LAK predicts that Pd<sub>2</sub>Fe<sub>7</sub> [P-31m, no. 162] (constrained to the Co<sub>2</sub>Fe<sub>7</sub> lattice) has a N(E) within ~0.2 eV of E<sub>F</sub> of 0.594 states/eV per atom, a spin polarization near the Fermi level of -68.06 % and a highest spin moment of any atom of 2.666 Bohr magnetons.